First-principles data

DFT-r2SCAN predicts that NiAl (Pm-3m) (under uniaxial tension along [110], all other stress components relaxed) has a transverse strain along [001] at 1% tensile strain of -0.7 %, a transverse strain along [001] at 2.5% tensile strain of -1.6 %, a transverse strain along [001] at 5% tensile strain of -2.9 % and a transverse strain along [001] at 7.5% tensile strain of -4.0 %.

ωB97M-V//ωB97X-D3(BJ) gives the gas-phase dissociative ionization e⁻ + SiHMe2 → SiHMe⁺ + CH3 + 2 e⁻ (remark: not checked against measurements) a 0 K thermochemical threshold energy of 10.94 eV.

transition-state theory on HSE06-D3(BJ)//r²SCAN+rVV10 predicts that the reaction [C6H4N3]* + MoO2Cl2 → Cl* + [C6H4N3]MoO2Cl at a full inhibitor layer of benzotriazole (bound by benzotriazole + OH* → C6H4N3* + H2O; 2.1 per nm²) on a-SiO2 slab with 4.1 surface OH per nm² (1.45 nm² supercell, gas pressure 10 Pa) (remark: not checked against measurements; an unconfirmed saddle; one patch of a glass that a learned potential made; the slab has a lower form; with estimated vibrations) has a log10 of the net rate per site in s⁻¹ at 250 °C, ignoring competing reactions of -2.3, a log10 of the net rate per site in s⁻¹ at 400 °C, ignoring competing reactions of -1.8 and a log10 of the net rate per site in s⁻¹ at 550 °C, ignoring competing reactions of -1.5.

r²SCAN with HSE06 band edges gives F on Si's site in FeSi-type RuSi (P213) (remark: an unsure finite-size correction; a charge may not be stable; this method missed its lab check on levels) a zero-phonon line for hole capture in charge state 0 of 0.45 eV, a dFC (hole capture, initial charge state 0) of 0.08 eV and an emission FWHM at 300 K for hole capture in charge state 0 of 0.15 eV.

PBE0-D3(BJ)//ωB97X-D3(BJ) predicts that the process e⁻ + Ga(OAc) → Ga⁻ + OAc (DEA, gas phase) (remark: not checked against measurements; an atom's spin-orbit lowering may be too small) has a 0 K thermochemical threshold energy of 4.18 eV.

DD-PBE0 gives a single O2 molecule in an interstitial position in low-density (4.75 g/cm³) amorphous InGaZnO4 (adjacent to a void, where the charge 0 state is a triplet O2 molecule with no metal bound to either O) (remark: a learned potential made the glass; not checked against measurements, and a related check on crystals missed; one site in one model) an effective correlation energy U of 0.27 eV.

r²SCAN-D4//rev-vdW-DF2 gives solid Al(C4H11N)(Me)Cl2 (C4H11N has SMILES CC(C)(C)N) (molecules packed in space group P212121, Z(primitive) = 4) (remark: the same calculation in rev-vdW-DF2 missed its lab check on differences between like compounds; melting and decomposition are ignored; this method overstates metal-organics' vapor pressures, on average over tenfold) a vapour pressure at 25 °C expressed as log₁₀(p/Pa) of -1.7, a vapour pressure at 100 °C expressed as log₁₀(p/Pa) of 1.9, a vapour pressure at 150 °C expressed as log₁₀(p/Pa) of 3.5, a vapour pressure at 200 °C expressed as log₁₀(p/Pa) of 4.8 and a T_sub(P_vap = 1 Torr) of 380 K.

DFT-HSE06 gives Hf0.5Zr0.5O2 (polar orthorhombic Pca2₁) doped with Lu on 12.5% of the cation sublattice and charge-balanced by vacancies on 3.12% of O sites (zero external stress, random alloy modelled by one Hf14Zr14Lu4O62 SQS) (remark: not checked against measurements) an average high-frequency dielectric constant ε∞ of 4.41.

transition-state theory on optB88-vdW//r²SCAN+rVV10 predicts that MoOCl4 adsorbed on a full inhibitor layer of (dimethylamino)trimethylsilane (bound by SiMe3(NMe2) → SiC5H14N* + ½ H2; 2.0 per nm²) on Mo (110), bare (1.54 nm² supercell, gas pressure 10 Pa) (remark: not checked against measurements; the inhibitors move aside, over an unknown barrier; with estimated vibrations) has a log10 of the fractional coverage of physisorbed or chemisorbed intact molecules in equilibrium with the gas at 400 °C, not counting reactions of 0.0.

DFT-HSE06 gives a Si dangling bond (backed by three Si) with N in place of the Si near the interface of Al2O3 on Si(001) (0.9 Å into the Si from interface 1, the upper (001) face of Si against Al2O3) (remark: one site in one model; not checked against measurements) a passivation reaction energy (negative if exothermic) exchanging atoms with N2 molecules and Si (Fermi level at mid-gap of Si) of -1.38 eV.

r²SCAN molecular dynamics predicts that the recoil ejection of OH from the surface of hydroxylated monoclinic HfO2(-111), with 2.3 terminal OH and 2.3 bridging OH per nm² (recoil: 6.542 eV to whole OH, direction: outward normal, surface attachment: 1 O-Hf bond, depth of group's O below highest atom: 0.57 Å, cell: 1.31 nm², temperature: 0 K, one trajectory) has a surface-normal KE of OH at 6.45 fs of 5.37 eV, a surface-normal KE of OH at 13.8 fs of 3.87 eV, a surface-normal KE of OH at 22.34 fs of 2.79 eV, a surface-normal KE of OH at 31.34 fs of 2.13 eV, a surface-normal KE of OH at 41.84 fs of 1.65 eV and a surface-normal KE of OH at 53.84 fs of 1.37 eV.

r²SCAN-D4/SMD//B3LYP-D4 with 12 explicit outer waters gives the aqueous half-reaction [WO2(OH)(H2O)3]⁺ + e⁻ ⇌ [WO(OH)3(H2O)2] (remark: the method's mean absolute error on like measurements is 0.30 V) a standard reduction potential on the SHE scale of -0.78 V.

ωB97M-V//ωB97X-D3(BJ) gives gaseous Ru(N2) (name: (dinitrogen)ruthenium) a multiplicity of the electronic ground state of 3.

scalar-relativistic r²SCAN predicts that a single gas-phase pair of neutral Ti and W atoms (lowest-energy state found, μ > 0 for W(δ+) polarity) has a dipole moment at a separation of 0.7 Å of -1.65 D, a dipole moment at a separation of 0.8 Å of -0.45 D, a dipole moment at a separation of 0.9 Å of 0.19 D, a dipole moment at a separation of 1 Å of 0.36 D, a dipole moment at a separation of 1.1 Å of 0.20 D and a dipole moment at a separation of 1.2 Å of -0.10 D.

ωB97M-V/SMD//B3LYP-D4 predicts that the aqueous oxidation of the Si-Si bond of SiH-Si across the dimer of a nine-atom cage cut from Si(100) and capped with H (a cluster model of silicon) by H2O2 (3 additional explicit water molecules, 1 M etchant, stepwise oxidation) (remark: this method missed its lab check) has an electronic energy of the entrance-channel complex relative to the separated-reactant asymptote of -24.4 kJ mol⁻¹, an electronic energy of TS1 (Si–O bond formation and 2 H transfers) relative to the separated reactants of 58.9 kJ mol⁻¹, an electronic energy of the intermediate relative to the separated reactants (with the bond whole) of 57.2 kJ/mol, an electronic energy of the second transition state relative to the separated reactants (Si-O forms, Si-Si breaks and O-O breaks) of 72.6 kJ/mol and a product complex (PC) electronic energy relative to infinitely separated reactants of -506.7 kJ mol⁻¹.

LAK on r²SCAN geometries predicts that a Zn atom (bonded to 4 O; 2.61 Å from the defect) at an O vacancy holding two H (charge +2; as one H on metal and a hydroxyl; the missing O was bonded to 4 In; nearest metals In at 1.9 Å, In at 2.2 Å, In at 2.3 Å, In at 2.3 Å and Zn at 3.5 Å) in amorphous In-Zn-O with In:Zn = 1:1 (remark: such values missed their lab check; a learned potential made the glass) has a C_Q (e²qQ/h) of ⁶⁷Zn of -19.2 MHz.